We ran r²SCAN on SrAg2TeS (space group Cmcm) and found that its directionally averaged hole effective mass (harmonic mean) is 0.325 m_e.
When a sheet of KPb2C2O6F (space group P63/mmc) (2 layers) is calculated with r²SCAN+D3(BJ), the directionally averaged hole effective mass (harmonic mean) is 1.943 m_e.
When a sheet of HfTeHI (space group R3m) (2 layers) is calculated with LDA, the directionally averaged hole effective mass (harmonic mean) is 0.815 m_e.
We ran PBEsol on Al3In3Ga2P2As6 (space group Cm) and found that its directionally averaged hole effective mass (harmonic mean) is 0.147 m_e and its excess enthalpy over a mechanical mixture of P3m1 In3GaPAs3 and P3m1 Al3GaPAs3 is 1.118 meV/atom.
When Cd2Sn2P3As (space group C2) is calculated with r²SCAN, the directionally averaged hole effective mass (harmonic mean) is 0.119 m_e, the Voigt–Reuss–Hill shear modulus is 30.25 GPa, the polycrystalline Young's modulus (Hill) is 78.21 GPa, the Poisson's ratio νH in the Hill approximation is 0.293, the longitudinal acoustic velocity (polycrystalline average) is 4.550 km/s and the transverse elastic wave velocity in the polycrystal is 2.462 km/s.
When ZnAlPS (space group R3m) is calculated with PBEsol, the directionally averaged hole effective mass (harmonic mean) is 0.358 m_e, the Voigt–Reuss–Hill shear modulus is 40.58 GPa, the polycrystalline Young's modulus (Hill) is 104.4 GPa, the second-order elastic constant C11 is 143.3 GPa and the second-order elastic constant C12 is 54.16 GPa.
We ran HLE16 on CsRbZn2P2 (space group P-3m1) and found that its directionally averaged hole effective mass (harmonic mean) is 0.293 m_e.
We ran HSE06 on NaLiMgTe2 (space group Cm) and found that its directionally averaged hole effective mass (harmonic mean) is 0.645 m_e, its Voigt–Reuss–Hill shear modulus is 12.59 GPa, its polycrystalline Young's modulus (Hill) is 32.16 GPa, its Poisson's ratio νH in the Hill approximation is 0.277, its longitudinal acoustic velocity (polycrystalline average) is 3.346 km/s and its transverse elastic wave velocity in the polycrystal is 1.858 km/s.
When MgPbP2 (space group I-42d) is calculated with PBEsol, the directionally averaged hole effective mass (harmonic mean) is 0.157 m_e, the Voigt–Reuss–Hill shear modulus is 21.98 GPa, the polycrystalline Young's modulus (Hill) is 57.96 GPa, the second-order elastic constant C11 is 70.12 GPa, the second-order elastic constant C12 is 44.26 GPa and the second-order elastic constant C13 is 44.37 GPa.
We ran r²SCAN on NaLiNb2Se4 (space group P-3m1) and found that its directionally averaged hole effective mass (harmonic mean) is 0.668 m_e.
When CaBiO2I (space group Cmcm) is calculated with PBEsol (remark: doubtful), the directionally averaged hole effective mass (harmonic mean) is 0.834 m_e.
We ran WC on NaSrBi (space group P-62m) (remark: doubtful: the gap is so narrow that the bands may be inverted) and found that its directionally averaged hole effective mass (harmonic mean) is 0.081 m_e.
When Cd3Zn2S2Te3 (space group Imm2) is calculated with r²SCAN, the directionally averaged hole effective mass (harmonic mean) is 0.290 m_e.
We ran PBEsol on Sn2SiSe2S2 (space group Cm) and found that its directionally averaged hole effective mass (harmonic mean) is 0.208 m_e.
When Fr2Na3Br5 (space group C2/m) is calculated with PBEsol (remark: doubtful), the directionally averaged hole effective mass (harmonic mean) is 1.348 m_e.
When SrS3 (space group P-421m) is calculated with LDA, the directionally averaged hole effective mass (harmonic mean) is 1.023 m_e.
We ran LDA on In2Ga2SSe3 (space group Pm) and found that its directionally averaged hole effective mass (harmonic mean) is 0.232 m_e.
We ran optPBE-vdW on InAl3P3Sb (space group R3m) and found that its directionally averaged hole effective mass (harmonic mean) is 0.272 m_e.
We ran PBEsol on PbCdSn2Se3S (space group Cm) (remark: doubtful: the gap is so narrow that the bands may be inverted) and found that its directionally averaged hole effective mass (harmonic mean) is 0.177 m_e.
We ran PBEsol on K2CdSnS4 (space group I-4) and found that its directionally averaged hole effective mass (harmonic mean) is 0.786 m_e.
When H6SeSBr2 (space group R3m) is calculated with LDA (remark: doubtful: it relaxed to a cell whose proportions differ from the given one's by over 8%), the directionally averaged hole effective mass (harmonic mean) is 0.643 m_e, the Voigt–Reuss–Hill shear modulus is 10.04 GPa, the polycrystalline Young's modulus (Hill) is 26.10 GPa, the second-order elastic constant C11 is 52.67 GPa, the second-order elastic constant C12 is 16.99 GPa and the second-order elastic constant C13 is 15.99 GPa.
When BiGaTeO6 (space group P312) is calculated with r²SCAN, the directionally averaged hole effective mass (harmonic mean) is 0.616 m_e.
When Pb2CdO2I2 (space group C2/m) is calculated with r²SCAN, the directionally averaged hole effective mass (harmonic mean) is 1.079 m_e.
When a two-dimensional crystal of YGaI4 (space group C2/m) (3L) is calculated with TASK, the directionally averaged hole effective mass (harmonic mean) is 0.530 m_e.
We ran r²SCAN+D3(BJ) on Ga8Te3Se5 (space group Cm) and found that its directionally averaged hole effective mass (harmonic mean) is 0.302 m_e.
When YPSe4 (space group P-1) is calculated with r²SCAN+D3(BJ) (remark: doubtful), the directionally averaged hole effective mass (harmonic mean) is 1.137 m_e.
When TiMnPtAl (space group F-43m) is calculated with r²SCAN+rVV10, the directionally averaged hole effective mass (harmonic mean) is 0.468 m_e.
When a sheet of InGaSe2 (space group P3m1) (2 layers) is calculated with LDA, the directionally averaged hole effective mass (harmonic mean) is 2.732 m_e.
We ran HSE06+D3 on a two-dimensional crystal of LiScI4 (space group C2/m) (layer number N = 1) (remark: doubtful) and found that its directionally averaged hole effective mass (harmonic mean) is 0.687 m_e.
We ran r²SCAN+D3(BJ)-ATM on HfZrSn2S8 (space group I-4m2) and found that its directionally averaged hole effective mass (harmonic mean) is 0.849 m_e.
When Rb3K2CuP2 (space group R-3m) is calculated with optB88-vdW (remark: doubtful), the directionally averaged hole effective mass (harmonic mean) is 1.832 m_e.
When KLiBr2 (space group Cmcm) is calculated with r²SCAN, the directionally averaged hole effective mass (harmonic mean) is 1.249 m_e.